GaAs, substitutional Cu on the Ga site (CuGa), charge -2, atom: Ga with 4 As at 2.42 to 2.47 Å, 4.0 Å from the defect by r2SCAN ΔSCF (remark: such values missed their lab check, which had only other elements; one k-point can split like atoms by about 0.3 eV) => Ga 2p core-electron binding energy shift (ΔCEBE) relative to the pristine lattice -0.57 eV, initial-state contribution to the Ga 2p core-level shift relative to the perfect crystal -0.56 eV, screening contribution to the Ga 2p binding-energy shift with respect to the pristine crystal -0.01 eV
wurtzite GaN (P63mc), interstitial Pt, net spin 0 μB at charge +2 and 1 μB at charge +1 by DFT (r2SCAN) (remark: this method missed its lab check) => double donor level (2+/1+) above Ev 0.19 eV, double donor level (2+/1+) below Ec 2.17 eV